Relaxed structures from a DFT study of Sn on Ga's site at the As core of the Frank partial of vacancy type in GaAs (F-43m)

They can include metastable forms and reference structures, such as a clean host or a free molecule. Learned potentials proposed many of the starting structures, and made any amorphous part.

The defect in the dipole's cell (As308Ga307Sn, charge +1), relaxed in r2SCAN:
616
Lattice="21.3215 -21.2769 -1.8854 20.0624 21.2769 1.9412 0 0 16.0337" pbc="T T T"
Ga 26.279 -11.028 0.037
As 26.289 -8.575 0.034
Ga 28.538 -7.61 0.009
As 33.071 -7.449 0.032
Ga 7.864 -6.651 0.043
As 28.513 -5.203 0.022
Ga 24.008 -4.542 0.041
As 7.914 -4.179 0.033
Ga 30.556 -3.878 0.035
As 35.281 -3.734 0.05
Ga 10.28 -3.636 -0.03
Ga 3.346 -2.973 0.034
As 24.103 -2.109 0.039
Ga 29.542 -1.697 0.035
Ga 26.365 -1.223 0.022
As 37.708 -0.356 0.049
As 19.097 -18.344 0.092
Ga 21.477 -17.577 0.101
As 21.574 -15.115 0.074
Ga 23.926 -14.329 0.069
Ga 16.941 -14.1 0.077
As 23.963 -11.869 0.051
As 16.998 -11.636 0.07
Ga 19.342 -10.946 0.065
Ga 12.429 -10.407 0.077
As 19.377 -8.498 0.062
As 12.446 -7.952 0.09
Ga 21.698 -7.752 0.053
Ga 14.813 -7.392 0.059
Ga 35.277 -6.259 0.052
As 21.708 -5.308 0.053
As 14.848 -4.96 0.061
Ga 17.193 -4.329 0.067
Ga 37.638 -2.852 0.055
As 17.248 -1.91 0.089
Ga 19.562 -1.173 0.068
Ga 12.711 -0.597 0.101
As 3.485 -0.485 0.053
Ga 14.961 2.116 0.22
As 12.603 1.733 0.878
Ga 9.479 7.584 1.794
As 7.365 6.189 1.946
As 14.102 7.661 1.928
As 9.535 10.037 1.879
Ga 11.691 11.342 1.914
Ga 27.453 -14.283 2.041
As 27.473 -11.783 2.04
Ga 29.685 -10.615 2.017
As 29.761 -8.155 2.031
Ga 25.147 -7.762 2.041
Ga 31.895 -6.778 2.041
As 25.151 -5.313 2.042
Ga 27.41 -4.385 2.026
As 31.89 -4.271 2.04
As 4.5 -3.845 2.035
Ga 6.889 -3.187 2.038
Ga 34.056 -2.934 2.047
As 27.729 -1.955 2.03
Ga 22.997 -1.248 2.048
As 7.163 -0.67 2.038
As 34.065 -0.307 2.04
Ga 4.807 0.307 2.025
Ga 31.873 0.992 2.029
As 22.991 1.178 2.044
Ga 25.298 1.953 2.032
As 4.966 2.813 2.017
As 32.155 3.474 2.021
Ga 34.538 4.031 2.023
As 25.302 4.359 2.022
As 18.542 4.523 2.044
Ga 27.647 4.925 2.019
Ga 20.83 5.302 2.026
As 34.648 6.517 2.012
As 27.725 7.358 2.004
As 20.848 7.741 1.993
Ga 30.102 7.861 2.007
Ga 23.162 8.477 1.996
Ga 16.348 8.588 1.964
As 30.123 10.318 1.999
As 23.188 10.921 1.982
As 16.311 11.028 1.951
Ga 25.528 11.599 1.988
Ga 18.617 11.865 1.964
As 25.561 14.047 1.978
As 18.637 14.32 1.955
Ga 20.976 15.098 1.966
As 21.039 17.559 1.959
As 22.674 -18.408 2.102
Ga 17.93 -17.49 2.095
As 25.114 -15.145 2.067
As 18.057 -15.011 2.081
Ga 20.415 -14.274 2.079
As 20.474 -11.812 2.068
As 13.545 -11.338 2.071
Ga 22.808 -11.04 2.058
Ga 15.896 -10.716 2.073
As 22.839 -8.584 2.054
As 15.921 -8.266 2.074
As 8.959 -7.572 2.055
Ga 18.267 -7.622 2.067
Ga 11.308 -6.971 2.064
As 18.295 -5.186 2.071
As 11.325 -4.486 2.072
Ga 20.608 -4.453 2.06
Ga 13.734 -4.119 2.067
As 20.69 -2.017 2.062
As 13.71 -1.723 2.079
Ga 16.088 -1.078 2.082
Ga 38.945 0.453 2.052
As 16.261 1.314 2.093
Ga 18.528 2.094 2.062
Ga 7.365 3.614 2.051
Ga 14.014 5.269 2.13
As 11.587 4.758 2.558
As 12.75 1.498 3.388
As 10.855 6.895 3.667
Ga 12.906 8.289 3.909
As 12.895 10.718 3.925
As 15.149 14.251 3.944
As 17.501 17.597 3.949
Ga 26.27 -11.034 4.044
As 26.281 -8.577 4.046
As 12.448 -7.94 4.045
Ga 28.513 -7.578 4.027
As 33.076 -7.464 4.042
As 28.499 -5.182 4.038
Ga 24.012 -4.544 4.049
Ga 30.554 -3.876 4.041
As 35.28 -3.736 4.049
Ga 3.35 -2.966 4.03
Ga 29.541 -1.696 4.018
Ga 26.368 -1.229 4.045
As 3.497 -0.48 4.003
Ga 1.157 0.395 3.996
As 30.534 0.499 4.038
Ga 35.356 0.514 4.036
As 26.4 1.151 4.045
Ga 21.864 2.018 4.049
Ga 15.049 2.111 4.029
As 35.613 3.046 4.032
Ga 3.739 3.655 4.001
As 28.736 4.117 4.043
As 21.918 4.451 4.037
Ga 31.123 4.478 4.037
Ga 24.224 5.191 4.042
Ga 17.441 5.348 4.047
As 31.21 6.935 4.017
Ga 33.572 7.48 4.019
As 24.273 7.62 4.001
As 17.444 7.78 3.988
Ga 26.613 8.273 3.987
Ga 19.741 8.585 3.999
As 26.642 10.707 3.986
As 19.75 11.033 3.976
Ga 29.016 11.245 4
Ga 15.136 11.775 3.953
Ga 22.077 11.792 3.984
As 22.118 14.249 3.973
Ga 24.472 14.958 3.984
Ga 17.468 15.128 3.957
Ga 19.868 18.395 3.959
As 19.964 20.873 3.951
As 19.102 -18.344 4.101
Ga 21.486 -17.581 4.105
As 21.575 -15.118 4.084
Ga 23.928 -14.337 4.073
Ga 16.938 -14.105 4.082
As 23.958 -11.874 4.062
As 16.998 -11.641 4.075
Ga 19.342 -10.948 4.072
Ga 12.435 -10.394 4.06
As 19.378 -8.499 4.069
Ga 21.699 -7.753 4.059
Ga 14.812 -7.371 4.084
Ga 7.858 -6.646 4.06
Ga 35.277 -6.262 4.057
As 21.711 -5.309 4.061
As 14.839 -4.934 4.095
Ga 17.189 -4.326 4.077
As 7.9 -4.172 4.066
Ga 37.637 -2.851 4.063
As 24.105 -2.111 4.053
As 17.248 -1.907 4.068
Ga 19.562 -1.167 4.056
Ga 12.711 -0.789 4.135
As 37.707 -0.355 4.054
As 19.565 1.263 4.091
As 8.556 2.609 4.055
As 15.179 4.504 4.09
Ga 10.268 -3.648 4.176
Ga 8.252 0.103 4.154
Ga 11.032 3.086 4.254
As 10.354 -1.227 4.816
Ga 28.614 1.827 4.8
Ga 9.557 7.339 5.787
As 9.599 9.883 5.832
As 7.348 6.151 5.9
As 13.999 7.526 5.94
Ga 11.689 11.318 5.926
Ga 27.484 -14.301 6.038
As 27.487 -11.798 6.034
Ga 29.715 -10.659 5.955
As 29.774 -8.184 6.003
Ga 25.145 -7.757 6.049
Ga 31.893 -6.776 6.037
Ga 27.409 -4.376 6.045
As 31.889 -4.266 6.046
As 4.467 -3.855 6.041
As 27.747 -1.949 6.045
As 34.125 -0.337 6.049
Ga 4.663 0.335 6.03
Ga 31.932 0.871 6.039
Ga 25.225 1.912 6.039
As 4.949 2.82 5.998
As 32.151 3.411 6.029
Ga 7.368 3.604 6.016
Ga 34.522 4.021 6.034
As 25.344 4.341 6.028
Ga 27.673 5.06 6.025
Ga 20.815 5.292 6.042
As 34.646 6.509 6.026
As 27.711 7.457 6.012
As 20.861 7.733 5.999
Ga 30.106 7.881 6.015
Ga 16.256 8.517 5.981
Ga 23.172 8.479 6.003
As 30.132 10.334 6.007
As 23.19 10.92 5.99
As 16.285 10.98 5.962
Ga 25.534 11.579 5.997
Ga 18.595 11.842 5.975
As 25.562 14.033 5.991
As 18.627 14.305 5.964
Ga 20.969 15.092 5.973
As 21.04 17.555 5.963
As 22.684 -18.407 6.112
Ga 17.928 -17.489 6.099
As 25.131 -15.146 6.072
As 18.054 -15.009 6.089
Ga 20.411 -14.273 6.083
As 20.472 -11.811 6.076
As 13.535 -11.317 6.077
Ga 22.804 -11.037 6.064
Ga 15.894 -10.729 6.079
As 22.837 -8.581 6.064
As 15.923 -8.285 6.076
As 8.973 -7.579 6.061
Ga 18.266 -7.627 6.075
Ga 11.357 -7.096 6.077
As 25.151 -5.309 6.053
As 18.291 -5.193 6.077
As 11.41 -4.666 6.084
Ga 20.604 -4.459 6.065
Ga 13.745 -4.013 6.101
Ga 6.833 -3.176 6.064
Ga 34.071 -2.95 6.054
As 20.662 -2.026 6.068
As 13.857 -1.567 6.143
Ga 22.974 -1.259 6.055
Ga 16.208 -1.034 6.088
As 6.919 -0.642 6.083
Ga 38.955 0.452 6.059
As 22.946 1.167 6.05
As 16.061 1.368 6.134
Ga 18.395 2.109 6.08
As 18.514 4.534 6.07
Ga 13.905 5.078 6.074
As 12.113 3.433 6.386
As 10.384 -1.19 7.342
Ga 28.614 1.829 7.272
As 10.707 6.869 7.84
Ga 12.838 8.208 7.936
As 12.877 10.667 7.935
Ga 26.279 -11.029 8.036
As 26.289 -8.575 8.047
Ga 28.538 -7.61 8.022
As 33.071 -7.45 8.048
As 28.513 -5.203 8.038
As 7.915 -4.178 8.045
Ga 10.278 -3.622 7.985
Ga 3.349 -2.963 8.045
Ga 26.365 -1.223 8.038
Ga 8.335 0.197 7.956
Ga 1.155 0.396 8.034
As 30.533 0.499 8.038
As 26.4 1.155 8.034
As 8.591 2.82 8.031
As 35.613 3.043 8.038
Ga 3.756 3.656 7.995
As 28.735 4.123 8.012
As 21.926 4.449 8.041
Ga 31.123 4.479 8.018
Ga 24.229 5.19 8.015
As 31.209 6.937 8.018
Ga 33.568 7.494 8.024
As 24.271 7.619 8.013
As 17.452 7.78 7.981
Ga 26.611 8.27 8.033
Ga 19.747 8.583 7.992
As 26.639 10.702 8.012
As 19.751 11.03 7.981
Ga 29.011 11.242 8.01
Ga 15.115 11.759 7.957
Ga 22.076 11.789 7.99
As 15.143 14.244 7.951
As 22.11 14.244 7.98
Ga 24.459 14.951 7.987
Ga 17.464 15.127 7.963
As 17.503 17.598 7.955
Ga 19.875 18.399 7.965
As 19.991 20.878 7.956
As 19.097 -18.343 8.105
Ga 21.477 -17.576 8.101
As 21.574 -15.115 8.087
Ga 23.926 -14.329 8.066
Ga 16.941 -14.1 8.093
As 23.964 -11.869 8.064
As 16.998 -11.636 8.086
Ga 19.342 -10.946 8.08
Ga 12.428 -10.406 8.094
As 19.377 -8.498 8.079
As 12.446 -7.951 8.105
Ga 21.698 -7.752 8.069
Ga 14.813 -7.391 8.076
Ga 7.865 -6.649 8.059
Ga 35.276 -6.26 8.068
As 21.708 -5.308 8.07
As 14.847 -4.959 8.077
Ga 24.008 -4.542 8.057
Ga 17.193 -4.329 8.083
Ga 30.556 -3.878 8.051
As 35.28 -3.735 8.066
Ga 37.638 -2.852 8.071
As 24.103 -2.109 8.056
As 17.248 -1.91 8.105
Ga 29.542 -1.697 8.05
Ga 19.563 -1.173 8.085
Ga 12.706 -0.595 8.111
As 3.493 -0.475 8.056
As 37.708 -0.356 8.065
Ga 35.357 0.513 8.061
As 19.572 1.257 8.053
Ga 21.869 2.015 8.056
As 15.12 4.52 8.115
Ga 17.396 5.35 8.078
Ga 14.964 2.117 8.233
Ga 10.733 4.367 8.151
As 12.606 1.739 8.883
Ga 9.479 7.583 9.797
As 7.36 6.194 9.945
As 14.102 7.658 9.938
As 9.535 10.036 9.889
Ga 11.691 11.341 9.928
Ga 27.43 -14.259 10.007
Ga 29.688 -10.61 10.024
As 29.76 -8.152 10.046
Ga 27.411 -4.385 10.042
As 4.501 -3.844 10.046
Ga 6.889 -3.184 10.046
As 27.729 -1.955 10.046
As 7.167 -0.667 10.029
Ga 4.809 0.306 10.033
Ga 31.873 0.992 10.046
Ga 25.298 1.953 10.049
As 4.96 2.813 10.017
As 32.155 3.474 10.038
Ga 7.349 3.627 9.982
Ga 34.538 4.03 10.04
As 25.302 4.359 10.039
Ga 27.647 4.925 10.036
Ga 20.83 5.303 10.042
As 34.649 6.517 10.029
As 27.725 7.358 10.021
As 20.848 7.741 10.009
Ga 30.103 7.861 10.024
Ga 23.163 8.478 10.013
Ga 16.347 8.587 9.978
As 30.124 10.318 10.015
As 23.188 10.921 9.999
As 16.311 11.027 9.966
Ga 25.528 11.599 10.005
Ga 18.617 11.866 9.981
As 25.562 14.047 9.993
As 18.637 14.321 9.971
Ga 20.977 15.1 9.982
As 21.042 17.561 9.974
As 22.659 -18.41 10.113
Ga 17.931 -17.49 10.11
As 25.104 -15.138 10.08
As 18.058 -15.011 10.097
Ga 20.415 -14.274 10.092
As 20.475 -11.812 10.084
As 27.468 -11.768 10.052
As 13.546 -11.338 10.087
Ga 22.808 -11.04 10.071
Ga 15.896 -10.716 10.09
As 22.839 -8.584 10.07
As 15.921 -8.266 10.091
Ga 25.148 -7.763 10.055
As 8.959 -7.572 10.071
Ga 18.268 -7.622 10.084
Ga 11.308 -6.97 10.08
Ga 31.896 -6.776 10.055
As 25.151 -5.314 10.058
As 18.295 -5.185 10.088
As 11.325 -4.485 10.084
Ga 20.608 -4.453 10.077
As 31.889 -4.269 10.056
Ga 13.734 -4.117 10.083
Ga 34.057 -2.933 10.063
As 20.69 -2.017 10.079
As 13.71 -1.721 10.089
Ga 22.996 -1.248 10.065
Ga 16.089 -1.078 10.097
As 34.065 -0.307 10.057
Ga 38.945 0.453 10.066
As 22.991 1.178 10.061
As 16.265 1.314 10.107
Ga 18.531 2.094 10.078
As 18.542 4.523 10.06
Ga 14.009 5.266 10.139
As 11.582 4.754 10.541
As 12.765 1.49 11.397
As 10.862 6.893 11.667
As 8.617 2.558 11.949
Ga 12.913 8.288 11.92
As 12.896 10.718 11.939
Ga 28.513 -7.577 12.044
Ga 3.346 -2.976 12.041
Ga 29.54 -1.696 12.035
As 3.49 -0.489 12.006
Ga 1.151 0.39 12.01
Ga 15.059 2.111 12.044
As 35.614 3.046 12.048
Ga 3.71 3.667 11.968
As 31.21 6.935 12.034
Ga 33.573 7.48 12.036
As 24.273 7.62 12.018
As 17.443 7.78 12.003
Ga 26.613 8.273 12.004
Ga 19.74 8.585 12.014
As 26.642 10.707 12.003
As 19.75 11.033 11.992
Ga 29.016 11.245 12.016
Ga 15.138 11.775 11.969
Ga 22.077 11.793 12
As 22.119 14.249 11.989
As 15.15 14.251 11.96
Ga 24.472 14.959 11.999
Ga 17.468 15.128 11.973
As 17.501 17.597 11.965
Ga 19.868 18.395 11.972
As 19.964 20.874 11.962
As 19.101 -18.344 12.118
Ga 21.482 -17.579 12.123
As 21.573 -15.117 12.101
Ga 23.922 -14.332 12.092
Ga 16.939 -14.106 12.099
As 23.955 -11.872 12.08
As 16.998 -11.641 12.091
Ga 26.266 -11.031 12.062
Ga 19.342 -10.948 12.089
Ga 12.435 -10.395 12.076
As 26.281 -8.575 12.063
As 19.378 -8.499 12.086
As 12.448 -7.941 12.061
Ga 21.7 -7.754 12.076
As 33.077 -7.458 12.059
Ga 14.812 -7.372 12.101
Ga 7.857 -6.647 12.075
Ga 35.28 -6.259 12.074
As 21.711 -5.31 12.078
As 28.499 -5.181 12.054
As 14.838 -4.934 12.11
Ga 24.012 -4.544 12.065
Ga 17.189 -4.326 12.094
As 7.9 -4.172 12.077
Ga 30.555 -3.875 12.058
As 35.281 -3.734 12.066
Ga 37.638 -2.85 12.079
As 24.105 -2.112 12.07
As 17.247 -1.907 12.084
Ga 19.561 -1.167 12.073
Ga 26.368 -1.229 12.062
As 37.707 -0.354 12.07
As 30.534 0.499 12.055
Ga 35.357 0.515 12.053
As 26.399 1.151 12.062
As 19.564 1.263 12.109
Ga 21.864 2.018 12.066
As 28.736 4.117 12.059
As 15.177 4.504 12.102
As 21.917 4.451 12.054
Ga 31.123 4.477 12.054
Ga 24.224 5.191 12.059
Ga 17.44 5.348 12.062
Ga 10.27 -3.659 12.191
Ga 12.717 -0.793 12.151
Ga 8.254 0.05 12.153
Ga 11.085 3.1 12.257
As 10.36 -1.24 12.834
Ga 28.613 1.827 12.817
Ga 9.617 7.378 13.795
As 9.601 9.906 13.849
As 7.341 6.286 13.918
Ga 11.698 11.328 13.942
Ga 29.718 -10.653 13.981
As 29.773 -8.18 14.021
Ga 4.643 0.278 14.047
As 4.825 2.784 14.017
As 32.152 3.411 14.046
Sn 7.378 3.605 14.039
As 25.343 4.341 14.045
Ga 27.672 5.06 14.041
As 34.646 6.509 14.042
As 14.001 7.528 13.956
As 27.711 7.457 14.029
As 20.86 7.733 14.015
Ga 30.106 7.881 14.031
Ga 16.259 8.518 13.997
Ga 23.172 8.478 14.02
As 30.132 10.333 14.024
As 23.189 10.92 14.006
As 16.286 10.98 13.979
Ga 25.533 11.579 14.013
Ga 18.596 11.842 13.992
As 25.561 14.033 14.006
As 18.627 14.304 13.98
Ga 20.968 15.09 13.989
As 21.037 17.553 13.978
As 22.671 -18.409 14.137
Ga 17.929 -17.489 14.119
As 25.123 -15.14 14.095
As 18.055 -15.01 14.106
Ga 20.411 -14.273 14.104
Ga 27.465 -14.279 14.11
As 20.472 -11.811 14.094
As 27.483 -11.783 14.058
As 13.535 -11.317 14.094
Ga 22.804 -11.037 14.085
Ga 15.895 -10.73 14.095
As 22.837 -8.581 14.081
As 15.923 -8.285 14.093
Ga 25.145 -7.757 14.069
As 8.972 -7.579 14.077
Ga 18.266 -7.627 14.091
Ga 11.358 -7.102 14.093
Ga 31.894 -6.774 14.056
As 25.151 -5.309 14.071
As 18.291 -5.193 14.094
As 11.412 -4.674 14.1
Ga 20.604 -4.459 14.082
Ga 27.409 -4.377 14.063
As 31.889 -4.264 14.063
Ga 13.746 -4.016 14.118
As 4.462 -3.857 14.058
Ga 6.831 -3.192 14.079
Ga 34.072 -2.949 14.071
As 20.662 -2.026 14.084
As 27.747 -1.95 14.062
Ga 22.974 -1.259 14.072
Ga 16.207 -1.035 14.105
As 6.919 -0.648 14.097
As 34.126 -0.337 14.065
Ga 38.954 0.451 14.076
Ga 31.932 0.871 14.056
As 22.946 1.167 14.068
Ga 25.224 1.912 14.056
Ga 18.394 2.108 14.098
Ga 34.523 4.021 14.051
As 18.512 4.534 14.087
Ga 13.913 5.081 14.09
Ga 20.813 5.291 14.059
As 13.856 -1.57 14.162
As 16.061 1.368 14.154
As 12.122 3.431 14.408
Ga 28.614 1.829 15.289
As 10.39 -1.205 15.36
As 10.719 6.889 15.866
Ga 8.328 0.131 15.994
As 28.735 4.123 16.029
Ga 31.124 4.479 16.035
Ga 24.229 5.19 16.032
As 31.21 6.937 16.034
Ga 33.569 7.494 16.04
As 24.271 7.619 16.03
As 17.451 7.779 15.999
Ga 12.853 8.219 15.956
Ga 26.611 8.27 16.05
Ga 19.746 8.582 16.009
As 12.881 10.675 15.953
As 26.638 10.702 16.029
As 19.751 11.029 15.998
Ga 29.01 11.242 16.026
Ga 15.119 11.763 15.974
Ga 22.075 11.788 16.007
As 15.144 14.247 15.968
As 22.109 14.243 15.997
Ga 24.458 14.948 16.004
Ga 17.465 15.127 15.98
As 17.503 17.599 15.972
Ga 19.875 18.398 15.982
As 19.99 20.877 15.973
Ga 1.149 0.392 16.054
As 30.533 0.499 16.055
Ga 35.357 0.513 16.078
As 26.4 1.156 16.051
As 19.571 1.257 16.071
Ga 21.868 2.015 16.073
As 35.614 3.044 16.055
Ga 3.73 3.666 16.066
As 21.925 4.449 16.057
As 15.118 4.52 16.136
Ga 17.396 5.35 16.096
As 8.674 2.76 16.172
Ga 10.803 4.404 16.197
